Calculated properties

When the SnSSe/PtSe₂ heterobilayer (SnSSe on top, ordered Se-Sn-S from the bottom) under interlayer sliding from AbC AcB to AbC BaC stacking (sites lettered from the bottom, anions in capitals, strained to a common lattice) is calculated with HSE06-D3(BJ) on r²SCAN+rVV10 geometries (remark: not checked against measurements), the change in the electrostatic potential jump, upper minus lower vacuum is -142.6 mV and the switchable 2D sheet polarization (half the size of the change in dipole per area normal to the plane) is 0.631 pC/m. We ran rev-vdW-DF2 on a bilayer of α-In2Se3-type Al2Se3 (fourfold side down) sliding from AbBcA BaAcB to AbBcA CbBaC stacking (sites lettered from the bottom, anions in capitals) (remark: not checked against measurements; rough, as the gap is nearly or fully closed) and found that its change in the electrostatic potential jump, upper minus lower vacuum is 10.4 mV and its switchable 2D sheet polarization (half the size of the change in dipole per area normal to the plane) is 0.046 pC/m.